Within rev-vdW-DF2, Ge4SSe3 [Pm] (-1.6% biaxial strain in the (001) plane) is found to have a volume per atom of 22.4 Å³/atom.
Within SevenNet-0 (machine-learned potential), monoclinic ordered GeS0.5Te0.5 [Cm, No. 8] (+1.2% uniaxial strain along [100]) (remark: doubtful: it relaxed to a cell whose proportions differ from the given one's by over 8%) is found to have a volume per atom of 26.9 Å³/atom.
orthorhombic ordered AgAl0.5Ga0.5Se2 [Ama2, No. 40] was studied in PBE, where its volume per atom equals 25.9 Å³/atom.
hexagonal MnBN2 [P-6m2, No. 187] was studied in rVV10, where its volume per atom equals 12.7 Å³/atom.